Simulation summary

Q: What does r2SCAN+rVV10 give for wurtzite Al0.67Sc0.33N with P on 2.08% of the anion sites (stress-free, one quasi-random Al32Sc16PN47 cell, uniform polarization reversal through the layered hexagonal structure)?
A: The VTS per cation is 22.21 Å3, the c/a ratio at the transition state is 1.268 and the theoretical band gap Eg (at the transition state) is 1.6 eV.

Task: estimate the r2SCAN+rVV10 result for layered hexagonal (held flat) AlN with Zn on 8.33% of the cation sites and Ti on 8.33% of the cation sites (clamped to the wurtzite phase's (0001) plane at -1% biaxial strain, one quasi-random Al40Zn4Ti4N48 cell).
Answer: unit-cell volume per cation site 18.88 Å3, c/a lattice parameter ratio 1.455 and σ∥ (mean in-plane stress, tensile positive) -37.7 GPa